Calculated properties

1. TS2 of the aqueous ScCl2(H2O)-OSc(OH)2(H2O) + HF + H3O⁺ reaction (Sc–O cleavage, cluster model of Sc2O3), 3 further explicit waters, etchant at 1 mol/L, its parts already together, a path on which the metal first binds the new group; at this point: Sc-O breaks: B3LYP-D4/C-PCM Sc-O distance (bond to the leaving group) 2.922 Å, magnitude of the imaginary frequency 97 cm-1
2. the gas-phase ligand exchange Sc(acac)3 + BH3 → ScH(acac)2 + BH2OC(CH3)(CHC(CH3)(O)), acac: acetylacetonate: ωB97X-D3(BJ) Sc-O distance (reacting bond in the first reactant) 2.09 Å, Sc-O Mayer bond order (reacting bond in the first reactant) 0.92, Hirshfeld charge on the Sc in the first reactant 0.54 e, B-H distance (reacting bond in the second reactant) 1.20 Å, B-H Mayer bond order (reacting bond in the second reactant) 0.98, Hirshfeld charge on the B in the second reactant 0.18 e